Simulation summary

InAl₂PAs₂(010) surface (No. 8) (6.1 Å film) was studied in PBE+D4 (remark: doubtful: it includes the strain energy of another functional's geometry), where its surface energy per unit area equals 0.94 J m⁻².
Within DFT-LDA, CoSn₂(101) surface (No. 140) (10.2 Å film) (remark: doubtful: it includes the strain energy of another functional's geometry) is found to have a surface energy per unit area of 1.02 J m⁻².